DFT results

According to r2SCAN+rVV10, the reaction Mg-O + HF → Mg-F + H-O of one molecule with one Mg-O bond in MgAl₂O₄ (amorphous) (single typical site, bond length 2.09 Å, first shell of target Mg: 4 O, of leaving O: 2 Al and 2 Mg, angles to the bond at O: 84°, 102°, 129°) (remark: this method missed its lab check on reaction energies; a learned potential made the glass; other bonds change too; the search is unsure in glasses with a metal; the molecule falls apart with no barrier) has a ΔG_r (T = 25 °C, p_i = 1 bar for every gas) of -0.39 eV, a ΔG_r (T = 400 °C, p_i = 1 bar for every gas) of 0.20 eV and a ΔG_r (T = 900 °C, p_i = 1 bar for every gas) of 0.98 eV.
According to r2SCAN+rVV10, the reaction Si-N + HCl → Si-Cl + H-N of one molecule with one Si-N bond in Si₄O₅N₂ (amorphous) (for one 1.84 Å bond chosen to give a low-energy product, with 3 O plus 1 N around the Si under attack and 3 Si around the leaving N, at 110° and 142° to the bond) (remark: this method missed its lab check on reaction energies; a learned potential made the glass) has a ΔG_r (T = 25 °C, p_i = 1 bar for every gas) of -1.02 eV, a ΔG_r (T = 400 °C, p_i = 1 bar for every gas) of -0.41 eV and a ΔG_r (T = 900 °C, p_i = 1 bar for every gas) of 0.38 eV.